Within transition-state theory on r2SCAN+rVV10, the reaction Hf(NMe2)4 → Hf(NMe2)3* + NMe2* (Hf(NMe2)4 = tetrakis(dimethylamido)hafnium) at a full inhibitor layer of butanal (bound by butanal → C4H7O* + ½ H2; 3.8 per nm²), less one molecule per cell, on bare Ru(0001) (1.57 nm² cell, gas at 10 Pa) (remark: not checked against measurements; a higher saddle may lie on the way; the inhibitors move aside, over an unknown barrier; the product can fall back, so it assumes a further step that takes 1 s; with estimated vibrations) is found to have a common logarithm of the net per-site reaction rate in s⁻¹ at 150 °C, competition from other reactions ignored of -2.7, a common logarithm of the net per-site reaction rate in s⁻¹ at 250 °C, competition from other reactions ignored of -6.0 and a common logarithm of the net per-site reaction rate in s⁻¹ at 350 °C, competition from other reactions ignored of -8.3.